Calculated properties

r2SCAN+SOC gives Na substituting for Rb in RbKAgP (space group Amm2) (1 in 8) (remark: doubtful: it includes the strain energy of another functional's geometry) a substitution energy of 0.15 eV.
BEEF-vdW predicts that LaAg4Zn (space group F-43m) has a density of electronic states g(E) within roughly 0.4 eV on either side of the Fermi level of 0.474 states/eV per atom.
GGA-PBEsol gives orthorhombic ZnMgSi2As4 (space group No. 40) an E_form of -0.13 eV per atom.
BEEF-vdW gives the (10-10) surface of Co5Ni (space group P-62m) (7.4 Å film) a vacuum work function of 4.54 eV.